Relaxed structures from a DFT study of O on Si's site at the 30° Shockley partial in Si (Fd-3m)

They can include metastable forms and reference structures, such as a clean host or a free molecule. Learned potentials proposed many of the starting structures, and made any amorphous part.

The defect in the perfect supercell (OSi575, charge +2, net moment 0.5 μB), relaxed in r2SCAN:
576
Lattice="20.0042 -18.8602 0 20.0042 18.8602 0 0 0 15.3993" pbc="T T T"
Si 20.004 -16.504 -0.001
Si 22.228 -15.715 -0.001
Si 15.56 -13.367 -0.001
Si 22.233 -13.356 -0.001
Si 17.782 -12.579 0
Si 24.457 -12.568 -0.001
Si 11.116 -10.22 -0.001
Si 17.785 -10.219 0
Si 24.463 -10.21 -0.001
Si 13.339 -9.434 0
Si 20.008 -9.432 0.002
Si 26.69 -9.42 0.002
Si 13.339 -7.075 -0.001
Si 20.012 -7.073 0.001
Si 26.69 -7.068 0.001
Si 8.891 -6.288 -0.001
Si 15.562 -6.289 0.001
Si 22.237 -6.286 0.004
Si 28.914 -6.255 0.046
Si 15.559 -3.93 0
Si 22.226 -3.928 0.004
Si 28.866 -3.907 0.041
Si 35.563 -3.924 0.007
Si 31.094 -3.17 0.046
Si 11.113 -3.143 -0.001
Si 17.78 -3.143 0.001
Si 24.447 -3.141 0.01
Si 24.448 -0.783 0.005
Si 31.121 -0.803 0.001
Si 37.78 -0.79 -0.001
Si 13.335 0.001 -0.002
Si 20.002 0 0.001
Si 26.669 0.002 0.01
Si 33.337 -0.02 0.002
Si 33.341 2.343 -0.001
Si 6.67 2.364 -0.001
Si 26.672 2.359 0.003
Si 22.226 3.143 0
Si 28.898 3.133 0.003
Si 35.561 3.132 0
Si 8.893 5.51 -0.001
Si 28.899 5.494 0
Si 31.12 6.281 0.001
Si 11.108 8.644 0.007
Si 18.894 -15.719 1.925
Si 18.897 -13.359 1.925
Si 25.562 -13.356 1.925
Si 14.45 -12.58 1.925
Si 21.12 -12.573 1.925
Si 14.451 -10.22 1.924
Si 21.124 -10.214 1.925
Si 27.784 -10.212 1.931
Si 10.005 -9.434 1.925
Si 16.674 -9.433 1.926
Si 23.348 -9.428 1.926
Si 30.001 -9.423 1.931
Si 10.004 -7.075 1.923
Si 16.675 -7.074 1.925
Si 23.351 -7.07 1.927
Si 12.228 -6.289 1.925
Si 18.898 -6.288 1.927
Si 25.576 -6.28 1.934
Si 32.184 -6.255 1.919
Si 5.557 -3.929 1.921
Si 12.225 -3.93 1.924
Si 18.893 -3.929 1.926
Si 25.55 -3.924 1.94
Si 7.779 -3.143 1.923
Si 14.447 -3.144 1.925
Si 21.115 -3.144 1.93
Si 34.444 -3.141 1.932
Si 1.107 -0.787 1.922
Si 7.779 -0.783 1.923
Si 14.446 -0.785 1.923
Si 21.115 -0.785 1.926
Si 27.777 -0.776 1.939
Si 34.45 -0.786 1.931
Si 3.33 -0.001 1.923
Si 10.001 0.004 1.923
Si 16.668 0.002 1.923
Si 23.337 0.001 1.93
Si 30.006 -0.016 1.934
Si 36.673 -0.002 1.926
Si 30.01 2.346 1.927
Si 3.333 2.358 1.924
Si 10.002 2.364 1.922
Si 16.668 2.363 1.917
Si 23.338 2.359 1.925
Si 36.675 2.356 1.926
Si 5.556 3.145 1.924
Si 12.224 3.149 1.92
Si 18.891 3.145 1.92
Si 25.561 3.143 1.929
Si 32.231 3.133 1.926
Si 12.223 5.51 1.919
Si 18.891 5.504 1.914
Si 25.562 5.501 1.923
Si 32.232 5.493 1.924
Si 7.78 6.29 1.926
Si 14.426 6.339 1.882
Si 21.114 6.287 1.919
Si 27.787 6.281 1.925
Si 21.113 8.646 1.913
Si 27.787 8.64 1.922
Si 14.414 8.724 1.857
Si 16.651 9.443 1.894
Si 23.337 9.429 1.919
Si 16.584 11.793 1.856
Si 23.334 11.788 1.915
Si 18.836 12.575 1.881
Si 25.559 12.571 1.921
Si 18.886 14.93 1.918
Si 21.111 15.714 1.919
Si 29.982 -7.065 1.971
Si 32.215 -3.909 1.971
Si 27.762 -3.128 1.961
Si 20.005 -16.502 3.85
Si 22.227 -15.717 3.85
Si 11.117 -10.22 3.849
Si 8.891 -6.289 3.848
Si 8.89 -3.929 3.848
Si 35.561 -3.927 3.849
Si 4.442 -3.145 3.846
Si 11.113 -3.143 3.849
Si 4.443 -0.786 3.847
Si 11.112 -0.783 3.847
Si 17.781 -0.784 3.847
Si 37.785 -0.786 3.85
Si -0.001 -0.001 3.849
Si 6.665 0 3.848
Si 13.335 0.003 3.847
Si 6.667 2.359 3.849
Si 13.334 2.362 3.844
Si 20.004 2.359 3.845
Si 8.889 3.144 3.848
Si 22.227 3.142 3.85
Si 15.55 3.165 3.83
Si 8.889 5.503 3.849
Si 15.544 5.533 3.813
Si 22.227 5.502 3.843
Si 11.11 6.289 3.846
Si 17.773 6.295 3.832
Si 24.451 6.285 3.848
Si 11.11 8.647 3.849
Si 24.45 8.644 3.843
Si 17.769 8.653 3.824
Si 13.327 9.438 3.821
Si 19.993 9.433 3.831
Si 26.675 9.424 3.849
Si 13.335 11.788 3.814
Si 19.97 11.79 3.813
Si 26.673 11.784 3.845
Si 15.548 12.578 3.821
Si 22.204 12.572 3.829
Si 22.223 14.931 3.843
Si 17.779 15.717 3.846
Si 15.563 -13.36 3.851
Si 22.229 -13.358 3.851
Si 17.786 -12.575 3.851
Si 24.45 -12.573 3.852
Si 17.788 -10.216 3.85
Si 24.451 -10.215 3.854
Si 13.34 -9.434 3.851
Si 20.011 -9.43 3.851
Si 26.671 -9.428 3.857
Si 13.341 -7.075 3.85
Si 20.013 -7.071 3.852
Si 26.664 -7.071 3.868
Si 15.565 -6.289 3.853
Si 22.236 -6.286 3.855
Si 28.877 -6.278 3.89
Si 15.559 -3.93 3.85
Si 22.224 -3.927 3.857
Si 28.886 -3.921 3.874
Si 17.781 -3.144 3.852
Si 24.443 -3.141 3.865
Si 31.105 -3.129 3.889
Si 24.448 -0.782 3.857
Si 31.115 -0.778 3.868
Si 20.004 -0.001 3.851
Si 26.668 0.006 3.864
Si 33.34 0 3.857
Si 26.672 2.362 3.856
Si 33.343 2.357 3.854
Si 28.898 3.135 3.855
Si 35.565 3.142 3.852
Si 28.899 5.494 3.85
Si 31.122 6.28 3.851
Si 32.223 -6.282 5.741
Si 14.449 8.643 5.742
Si 16.672 11.786 5.742
Si 18.894 -15.718 5.776
Si 18.896 -13.359 5.776
Si 25.561 -13.358 5.776
Si 14.451 -12.576 5.777
Si 21.118 -12.574 5.777
Si 14.453 -10.218 5.776
Si 21.12 -10.215 5.778
Si 27.784 -10.215 5.778
Si 10.005 -9.436 5.775
Si 16.677 -9.432 5.777
Si 23.342 -9.429 5.781
Si 10.003 -7.076 5.773
Si 16.68 -7.073 5.778
Si 23.341 -7.071 5.786
Si 30.006 -7.072 5.795
Si 12.226 -6.289 5.775
Si 18.906 -6.288 5.782
Si 25.559 -6.284 5.794
Si 5.554 -3.93 5.771
Si 12.224 -3.929 5.774
Si 18.893 -3.928 5.778
Si 25.558 -3.926 5.788
Si 32.23 -3.928 5.794
Si 7.777 -3.144 5.773
Si 14.447 -3.143 5.775
Si 21.115 -3.144 5.783
Si 27.777 -3.138 5.795
Si 34.451 -3.143 5.776
Si 1.111 -0.785 5.773
Si 7.777 -0.785 5.773
Si 14.445 -0.783 5.772
Si 21.116 -0.784 5.778
Si 27.782 -0.781 5.788
Si 34.453 -0.786 5.778
Si 3.333 -0.001 5.773
Si 10 0 5.773
Si 16.666 0.007 5.767
Si 23.338 0 5.783
Si 30.004 0.002 5.794
Si 36.675 -0.001 5.776
Si 3.334 2.358 5.774
Si 10 2.359 5.772
Si 16.665 2.369 5.757
Si 23.339 2.359 5.777
Si 30.009 2.357 5.785
Si 36.676 2.357 5.776
Si 5.556 3.143 5.775
Si 12.222 3.145 5.77
Si 18.89 3.146 5.766
Si 25.562 3.144 5.781
Si 32.231 3.14 5.78
Si 12.223 5.503 5.768
Si 18.889 5.505 5.757
Si 25.562 5.502 5.775
Si 32.233 5.498 5.777
Si 7.779 6.287 5.775
Si 14.444 6.288 5.755
Si 21.112 6.288 5.764
Si 27.789 6.274 5.78
Si 21.111 8.647 5.757
Si 27.787 8.636 5.775
Si 10 9.431 5.777
Si 16.668 9.43 5.756
Si 23.335 9.43 5.765
Si 23.326 11.788 5.756
Si 18.891 12.574 5.754
Si 25.553 12.571 5.765
Si 18.892 14.931 5.768
Si 21.114 15.716 5.77
Si 13.353 11.776 7.644
Si 20.006 -16.502 7.7
Si 22.228 -15.717 7.701
Si 15.563 -13.362 7.702
Si 22.23 -13.358 7.701
Si 17.786 -12.575 7.703
Si 24.452 -12.573 7.702
Si 11.116 -10.222 7.701
Si 17.788 -10.216 7.703
Si 24.456 -10.214 7.704
Si 13.339 -9.435 7.701
Si 20.012 -9.43 7.706
Si 26.677 -9.428 7.705
Si 13.339 -7.075 7.7
Si 20.021 -7.071 7.712
Si 26.681 -7.071 7.714
Si 8.887 -6.289 7.696
Si 15.562 -6.289 7.701
Si 22.249 -6.287 7.721
Si 28.899 -6.283 7.722
Si 8.889 -3.93 7.697
Si 15.558 -3.929 7.7
Si 22.229 -3.928 7.708
Si 28.895 -3.928 7.714
Si 35.566 -3.931 7.695
Si 4.443 -3.144 7.697
Si 11.111 -3.144 7.699
Si 17.779 -3.14 7.701
Si 24.45 -3.144 7.714
Si 31.117 -3.147 7.722
Si 4.444 -0.785 7.699
Si 11.111 -0.785 7.698
Si 17.777 -0.779 7.695
Si 24.451 -0.785 7.709
Si 31.122 -0.793 7.714
Si 37.787 -0.787 7.699
Si 0 -0.001 7.699
Si 6.666 0 7.699
Si 13.333 0.001 7.698
Si 20.001 0.002 7.7
Si 26.674 0 7.713
Si 33.342 -0.005 7.705
Si 6.667 2.359 7.699
Si 13.333 2.361 7.696
Si 20.001 2.362 7.694
Si 26.674 2.357 7.707
Si 33.343 2.353 7.704
Si 8.889 3.144 7.699
Si 15.557 3.14 7.689
Si 22.224 3.145 7.699
Si 28.903 3.122 7.72
Si 35.565 3.14 7.702
Si 8.891 5.502 7.699
Si 15.562 5.497 7.676
Si 22.224 5.504 7.692
Si 28.901 5.486 7.71
Si 11.113 6.286 7.696
Si 17.782 6.283 7.685
Si 24.447 6.287 7.697
Si 31.121 6.279 7.705
Si 11.116 8.643 7.695
Si 17.788 8.64 7.676
Si 24.447 8.646 7.692
Si 13.338 9.424 7.668
Si 20.007 9.428 7.685
Si 26.672 9.426 7.696
Si 20.009 11.786 7.676
Si 26.666 11.786 7.693
Si 15.565 12.573 7.668
Si 22.229 12.573 7.688
Si 22.224 14.932 7.695
Si 17.783 15.716 7.695
Si 18.894 -15.719 9.626
Si 18.898 -13.36 9.627
Si 25.565 -13.355 9.626
Si 14.449 -12.582 9.628
Si 21.122 -12.572 9.628
Si 14.45 -10.222 9.626
Si 21.127 -10.213 9.63
Si 27.793 -10.212 9.627
Si 10.003 -9.434 9.624
Si 16.673 -9.434 9.627
Si 23.353 -9.427 9.633
Si 10.001 -7.074 9.622
Si 16.674 -7.075 9.627
Si 23.379 -7.069 9.649
Si 30.027 -7.073 9.637
Si 12.225 -6.289 9.624
Si 18.896 -6.287 9.629
Si 32.239 -6.293 9.566
Si 5.556 -3.929 9.621
Si 12.223 -3.93 9.623
Si 18.892 -3.927 9.626
Si 25.565 -3.929 9.639
Si 32.238 -3.947 9.637
Si 34.453 -3.151 9.623
Si 7.778 -3.143 9.623
Si 14.446 -3.144 9.624
Si 21.114 -3.143 9.63
Si 27.782 -3.142 9.634
Si 1.109 -0.785 9.624
Si 7.778 -0.784 9.624
Si 14.445 -0.785 9.622
Si 21.113 -0.783 9.626
Si 27.787 -0.789 9.638
Si 34.453 -0.795 9.627
Si 3.332 0 9.625
Si 10 0.002 9.624
Si 16.667 0.003 9.623
Si 23.336 0.001 9.63
Si 36.675 -0.006 9.625
Si 30.018 2.319 9.648
Si 3.335 2.36 9.625
Si 10.001 2.362 9.624
Si 16.667 2.362 9.618
Si 23.337 2.36 9.624
Si 36.676 2.353 9.626
Si 5.558 3.146 9.625
Si 12.223 3.147 9.623
Si 18.89 3.144 9.62
Si 25.56 3.143 9.629
Si 32.231 3.127 9.633
Si 12.225 5.507 9.62
Si 18.891 5.503 9.614
Si 25.56 5.502 9.623
Si 32.231 5.489 9.629
Si 7.783 6.29 9.625
Si 14.451 6.274 9.603
Si 21.114 6.287 9.618
Si 27.785 6.282 9.627
Si 14.467 8.629 9.575
Si 21.115 8.645 9.614
Si 27.784 8.641 9.622
Si 10.01 9.433 9.623
Si 16.681 9.422 9.602
Si 23.337 9.43 9.619
Si 16.692 11.774 9.575
Si 23.334 11.789 9.617
Si 18.906 12.572 9.603
Si 25.558 12.572 9.621
Si 18.89 14.929 9.62
Si 21.113 15.716 9.623
Si 25.618 -6.284 9.665
Si 30.024 -0.055 9.664
Si 13.443 11.712 11.356
Si 11.115 -10.22 11.549
Si 13.337 -7.075 11.549
Si 8.89 -6.288 11.548
Si 8.89 -3.929 11.547
Si 15.558 -3.93 11.549
Si 35.557 -3.947 11.544
Si 4.445 -3.143 11.547
Si 11.112 -3.144 11.549
Si 4.446 -0.783 11.548
Si 11.112 -0.785 11.548
Si 17.779 -0.783 11.548
Si 37.781 -0.794 11.55
Si 6.668 0.004 11.549
Si 13.334 0.001 11.548
Si 6.671 2.364 11.549
Si 13.335 2.36 11.546
Si 20.002 2.36 11.546
Si 15.556 3.148 11.545
Si 22.225 3.144 11.549
Si 8.897 5.512 11.549
Si 15.556 5.508 11.539
Si 22.226 5.503 11.544
Si 11.116 6.296 11.55
Si 17.78 6.287 11.54
Si 24.449 6.286 11.548
Si 17.782 8.644 11.535
Si 24.449 8.645 11.544
Si 11.129 8.658 11.544
Si 13.355 9.397 11.507
Si 20.004 9.43 11.54
Si 26.673 9.427 11.548
Si 19.997 11.788 11.539
Si 26.671 11.786 11.546
Si 15.597 12.567 11.507
Si 22.221 12.574 11.544
Si 22.226 14.932 11.546
Si 17.775 15.711 11.55
Si 20.005 -16.504 11.551
Si 22.229 -15.714 11.551
Si 15.559 -13.371 11.552
Si 22.236 -13.355 11.553
Si 17.781 -12.581 11.552
Si 24.461 -12.565 11.553
Si 17.785 -10.221 11.552
Si 24.469 -10.206 11.558
Si 13.338 -9.434 11.55
Si 20.008 -9.432 11.552
Si 26.7 -9.417 11.558
Si 20.012 -7.073 11.552
Si 26.765 -7.066 11.603
Si 15.56 -6.288 11.551
Si 22.237 -6.287 11.557
Si 29.034 -6.262 11.621
Si 22.228 -3.928 11.555
Si 28.887 -3.923 11.563
Si 31.14 -3.281 11.619
Si 17.78 -3.143 11.551
Si 24.449 -3.142 11.559
Si 31.144 -0.874 11.603
Si 24.448 -0.783 11.555
Si 20.002 0.001 11.551
Si 26.671 -0.001 11.559
Si 33.338 -0.031 11.558
Si 33.339 2.335 11.557
Si 26.672 2.357 11.553
Si 28.898 3.133 11.556
Si 35.56 3.127 11.553
Si 8.892 3.151 11.551
Si 28.898 5.493 11.55
Si 31.119 6.281 11.551
Si 20.001 18.857 11.551
Si 18.878 -15.74 13.475
Si 18.888 -13.375 13.475
Si 25.591 -13.324 13.475
Si 14.449 -12.58 13.475
Si 21.113 -12.581 13.475
Si 14.45 -10.22 13.474
Si 21.119 -10.22 13.476
Si 27.85 -10.134 13.478
Si 10.004 -9.433 13.474
Si 16.673 -9.433 13.476
Si 23.344 -9.431 13.477
Si 30.115 -9.321 13.486
Si 10.003 -7.075 13.473
Si 16.674 -7.074 13.475
Si 23.352 -7.073 13.478
Si 12.226 -6.289 13.474
Si 18.898 -6.288 13.477
Si 25.579 -6.283 13.483
Si 5.556 -3.929 13.471
Si 12.224 -3.93 13.473
Si 18.892 -3.928 13.476
Si 25.56 -3.925 13.485
Si 34.386 -3.281 13.486
Si 7.779 -3.143 13.473
Si 14.446 -3.144 13.475
Si 21.114 -3.143 13.479
Si 27.78 -3.141 13.493
Si 34.399 -0.875 13.478
Si 1.115 -0.78 13.473
Si 7.779 -0.784 13.473
Si 14.446 -0.785 13.472
Si 21.114 -0.784 13.475
Si 27.78 -0.786 13.485
Si 36.639 -0.056 13.475
Si 3.339 0.009 13.473
Si 10.001 0.002 13.473
Si 16.667 0.003 13.473
Si 23.336 0.001 13.479
Si 30.008 -0.02 13.483
Si 30.011 2.344 13.477
Si 36.654 2.319 13.476
Si 3.346 2.372 13.474
Si 10.002 2.361 13.473
Si 16.667 2.362 13.469
Si 23.337 2.36 13.474
Si 12.224 3.145 13.471
Si 18.891 3.144 13.471
Si 25.56 3.143 13.477
Si 32.23 3.134 13.477
Si 5.572 3.167 13.474
Si 12.225 5.504 13.47
Si 18.892 5.502 13.465
Si 25.562 5.501 13.473
Si 32.231 5.494 13.475
Si 7.819 6.341 13.475
Si 14.442 6.296 13.466
Si 21.114 6.287 13.469
Si 27.786 6.281 13.475
Si 21.115 8.645 13.465
Si 27.786 8.641 13.472
Si 14.444 8.658 13.45
Si 16.667 9.432 13.458
Si 23.337 9.43 13.469
Si 16.656 11.788 13.451
Si 23.334 11.788 13.468
Si 18.883 12.576 13.465
Si 25.559 12.572 13.471
Si 18.893 14.933 13.47
Si 21.117 15.72 13.471
Si 30.239 -6.912 13.607
Si 32.155 -4.201 13.606
O 31.929 -6.074 13.989
Si 13.271 9.539 15.302
Si 13.107 11.949 15.253
Si 15.433 12.598 15.302
Si 8.891 -3.929 15.397
Si 4.445 -3.143 15.396
Si 4.446 -0.783 15.397
Si 11.113 -0.784 15.398
Si 17.78 -0.783 15.398
Si 6.668 0.003 15.397
Si 13.335 2.36 15.396
Si 20.003 2.36 15.396
Si 8.891 3.15 15.396
Si 15.555 3.15 15.394
Si 15.555 5.51 15.385
Si 22.227 5.502 15.394
Si 11.113 6.287 15.395
Si 17.779 6.289 15.388
Si 24.45 6.286 15.398
Si 17.778 8.647 15.382
Si 24.45 8.645 15.394
Si 20 9.431 15.388
Si 26.674 9.427 15.397
Si 19.995 11.789 15.385
Si 26.672 11.786 15.395
Si 22.22 12.574 15.392
Si 22.226 14.932 15.395
Si 17.783 15.716 15.395
Si 20 18.858 15.396
